Q: What does HSE06 (relaxed in HSE06) + transition-state theory with r2SCAN prefactors give for oxygen vacancy in low-density amorphous InGaZnO4 (5.53 g/cm³) (site-averaged value) (remark: a learned potential made the glass; not checked against measurements)?
A: The log10(k/s⁻¹) for the lowest-barrier vacancy jump at 100 °C, q = +2 is 3.7, the log10(k/s⁻¹) for the lowest-barrier vacancy jump at 250 °C, q = +2 is 6.3 and the log10(k/s⁻¹) for the lowest-barrier vacancy jump at 400 °C, q = +2 is 7.8.

Task: estimate the HSE06 + transition-state theory with r2SCAN prefactors result for an H-occupied O vacancy in amorphous In-Zn oxide with In:Zn = 1:5 (site-averaged value) (remark: a learned potential made the glass; not checked against measurements).
Answer: base-10 logarithm of the transition-state-theory rate (per second) of the lowest-barrier H hop between metal neighbors, q = +1, 100 °C -3.6, base-10 logarithm of the transition-state-theory rate (per second) of the lowest-barrier H hop between metal neighbors, q = +1, 250 °C 1.3 and base-10 logarithm of the transition-state-theory rate (per second) of the lowest-barrier H hop between metal neighbors, q = +1, 400 °C 3.9